Crystal, Symmetry, Case, Method, Remark, Result
Al2Pd4Mg3, P-3m1, -, HSE06 hybrid DFT, -, density of electronic states g(E) within roughly 0.2 eV on either side of the Fermi level 0.303 states/eV per atom
BaAg2, P6/mmm, "(11-20) surface, 7.2 Å film", mBEEF, -, density of electronic states g(E) within roughly 0.2 eV on either side of the Fermi level 0.383 states/eV per atom
Rh4IrNb5(110) surface, P4/mmm, 8.0 Å film, GAM, -, density of electronic states g(E) within roughly 0.2 eV on either side of the Fermi level 1.080 states/eV per atom
Th3Sb4, I-43d, "neutral H interstitial, 28-atom cell, Sb-rich", HSE06 hybrid DFT, doubtful: it includes the strain energy of another functional's geometry, E_f 0.77 eV
barium tetrafluorobromate (BaBr2F8), I-4, "oxygen atom occupying a fluorine lattice site (O_F) (site 2 of 4), 1 in 32", r²SCAN50, doubtful, calculated widest DOS gap near the Fermi level E_F 6.583 eV
Sc4MgCaO8, R3m, "zirconium atom occupying a scandium lattice site (Zr_Sc) (4-fold site), 1 in 16", HSE06 hybrid DFT, doubtful: it includes the strain energy of another functional's geometry, substitutional energy 2.53 eV
SnSc2MgO6, P-3m1, -, MACE-MPA-0 (machine-learned potential), doubtful: it relaxed to a cell whose proportions differ from the given one's by over 8%, bulk elastic modulus 53 GPa
CsTl2NbTe3Se, Cm, -, DFT (PBEsol), doubtful, average electron effective mass 1.09 m_0
Sc2ZrPd3, P4/mmm, "(110) surface, 9.1 Å film", optB88-vdW, -, density of electronic states g(E) within roughly 0.2 eV on either side of the Fermi level 0.892 states/eV per atom
TaCu2, P6/mmm, "(11-20) surface, 10.5 Å film", DFT (PBEsol), -, density of electronic states g(E) within roughly 0.2 eV on either side of the Fermi level 0.765 states/eV per atom
Zr4Mg3(0001) surface, P63/m, 7.5 Å film, rev-vdW-DF2, -, density of electronic states g(E) within roughly 0.2 eV on either side of the Fermi level 1.109 states/eV per atom
ZnNiAs, P4/nmm, -, OFR2, -, density of electronic states g(E) within roughly 0.4 eV on either side of the Fermi level 0.457 states/eV per atom
Al3CuRu2(010) surface, Cmmm, 6.2 Å film, r2SCAN meta-GGA, -, surface energy per unit area 2.22 J/m^2
Be2SrP2(100) surface, I4/mmm, 9.1 Å film, mTASK, -, electron affinity (EA) 2.38 eV
ordered Rb0.8K0.2I, Immm, "neutral vacant rubidium site (Va_Rb) (site 2 of 2), 30-atom cell", r2SCAN meta-GGA, -, average outward displacement of the defect's nearest neighbors 0.107 Å; maximum host-atom displacement Δr_max 0.155 Å
SrFeO6I, P312, "(11-20) surface, 5.2 Å film", r2SCAN meta-GGA, not the ground state, surface energy per unit area 0.82 J/m^2